Simulation summary

Crystal; Space group; Case; Theory; Ballistic conductance per area (across the (001) plane) [×10¹⁵ S/m²]; Ballistic conductance per area (across the (100) plane) [×10¹⁵ S/m²]; Ballistic conductance per area (across the (010) plane) [×10¹⁵ S/m²]; Ballistic conductance per area (across the (110) plane) [×10¹⁵ S/m²]; Ballistic conductance per area (across the (101) plane) [×10¹⁵ S/m²]; Ballistic conductance per area (across the (011) plane) [×10¹⁵ S/m²]
IrCuB; Fdd2; geometry optimized at the r²SCAN level, axis convention c < a < b; PBEsol; 0.224; 0.175; 0.201; 0.200; 0.215; 0.225